Simulation summary

WMo3S2Se6 in Pm, Cr substituting for Mo (site 2 of 3), 1 in 6 / r²SCAN+rVV10 / lattice constant a 5.638 Å / lattice constant b 3.259 Å / lattice constant c 12.97 Å / mean distance from the doped site to its 6 nearest neighbours 2.443 Å / change in volume per atom -0.949 %
SnGe9 in Imm2 / r2SCAN / lattice constant a 4.078 Å / lattice constant b 20.40 Å / lattice constant c 5.765 Å
matlockite-type YOCl / r2SCAN / lattice constant a 3.894 Å / lattice constant c 6.683 Å [measured: a = 3.903, c = 6.597 Å (PbFCl type)]
BaMg2Ge2 in I4/mmm, point defect Pb_{Mg}, 1-in-10 replacement / r2SCAN / lattice constant a 4.671 Å / lattice constant c 11.57 Å / mean distance from the doped site to its 4 nearest neighbours 2.960 Å / change in volume per atom 2.094 %